Simulation summary

hybrid DFT (HSE06) run on rhombohedral BaTiO3 (barium titanium oxide) in R-3 finished: calculated band gap = 5.27 eV; vs measured: BaTiO3 (tetragonal, P4mm): band gap 3.3 eV